First-principles data

SG4 run on CsRb2P (space group Fm-3m) (remark: without LO-TO splitting) finished: highest optical phonon frequency at Γ = 106 cm^-1
PET-MAD-S 1.6+D3(BJ) (machine-learned potential) run on Li2AgBiCl6 (space group R3) (remark: without LO-TO splitting) finished: highest optical phonon frequency at Γ = 280 cm^-1